Calculated properties

[r2SCAN] GdY2Mg3ZnGa2 [Amm2]: net moment = 0.00 μB per atom
[r2SCAN] ScMn2Sn2 [I4/mmm, no. 139]: net moment = 1.54 μB per atom